Simulation summary

When interstitial N at the coincidence interface of C54 TiSi2(001) with N-terminated TiN(111) (one solute atom per 1.38 nm², matched at 7:19 surface cells, rotated by 4.2°, TiN strained by -3.1% and -3.6%, with a the shortest axis and c the longest) is calculated with r²SCAN (remark: not checked against measurements; an idealized interface, with no sites tried inside the TiN; may depend strongly on the coverage; the host has moments that may be an artifact; the conductor would break within itself first; the fracture surfaces are metastable), the free-surface segregation energy from an interstitial site in bulk TiSi₂ (negative if bound), solute on the TiN fracture surface is -0.29 eV.